Calculated properties

Task: estimate the DFT-r2SCAN result for the fluorine–boron complex (F_i–B_Ge) in diamond-cubic germanium in No. 227 (at the measured lattice, charge 0, Cs symmetry, atom: the defect's F, with 1 B and 1 Ge as neighbours).
Answer: B-F-Ge angle 166 deg

Q: What does DFT-HSE06 give for La on Zr's site next to Ta on Zr's site in monoclinic ZrO2 in P21/c (charge -1, spin 1/2, about C1 symmetry, nucleus: Zr with 7 O at 2.05 to 2.27 Å, 3.41 Å from the atom with the most spin) (remark: not checked against measurements)?
A: The quadrupolar coupling constant of ⁹¹Zr is -23.6 MHz and the η is 0.15.

Q: What does transition-state theory on r²SCAN+rVV10 give for the reaction O-H* + Si2Cl6 → O-Si(SiCl3)Cl2* + HCl (first ligand exchange; SiCl3 = trichlorosilyl) on hydroxylated rutile SnO2 (110) surface with terminal and bridging OH densities of 4.7 and 4.7 nm⁻² respectively (periodic surface cell, 1.29 nm²) (remark: this method missed its lab check on barriers; a barrierless path may exist; sensitive to the slab's thickness)?
A: The decadic logarithm of the rate per available site in 1/s, from the gas phase over the barrier, at 1 Torr and 100 °C is 0.2, the decadic logarithm of the rate per available site in 1/s, from the gas phase over the barrier, at 1 Torr and 200 °C is 0.0, the decadic logarithm of the rate per available site in 1/s, from the gas phase over the barrier, at 1 Torr and 300 °C is -0.1, the decadic logarithm of the rate per available site in 1/s, from the gas phase over the barrier, at 1 Torr and 400 °C is -0.1, the base-10 logarithm of the rate constant (s⁻¹) at 100 °C, with the adsorbed state as the initial state is 6.5 and the base-10 logarithm of the rate constant (s⁻¹) at 200 °C, with the adsorbed state as the initial state is 7.6.

Q: What does HSE06 on r²SCAN geometries give for the recoil ejection of SiF(OH) from the surface of siloxane-bridged (0001) face of α-quartz SiO2, starting bare, with an added HF loading of 3.5 per nm² (SiF(OH) with 2 Si-O bonds to the surface given a translational kick straight out along the normal, its Si starting 2.08 Å under the highest atom, in a 1.44 nm² cell at 0 K) (remark: not checked against measurements)?
A: The frozen-geometry removal energy E_rem of neutral SiF(OH) is 10.80 eV.